Calculated properties

r2SCAN with semicore states gives the 90 O atoms in amorphous In-Ga-Zn oxide (In:Ga:Zn = 5:1:6) (defect-free, quenched sample 2) (remark: such values missed their lab check; a learned potential made the glass) a mean absolute ¹⁷O quadrupolar coupling constant C_Q over all sites of 2.65 MHz, a mean absolute ¹⁷O quadrupolar coupling constant C_Q over the 21 sites coordinated by 3 metal atoms of 3.71 MHz and a mean absolute ¹⁷O quadrupolar coupling constant C_Q over the 69 sites coordinated by 4 metal atoms of 2.32 MHz.
LAK on r2SCAN geometries gives the 105 O atoms in amorphous oxide with a metal composition of In:Ga:Zn = 10:1:1 (sample 2, generated by quenching, no defect introduced) (remark: such values missed their lab check; a learned potential made the glass) a mean absolute ¹⁷O quadrupolar coupling constant C_Q over all sites of 2.86 MHz, a mean absolute ¹⁷O quadrupolar coupling constant C_Q over the 36 sites coordinated by 3 metal atoms of 4.22 MHz and a mean absolute ¹⁷O quadrupolar coupling constant C_Q over the 69 sites coordinated by 4 metal atoms of 2.15 MHz.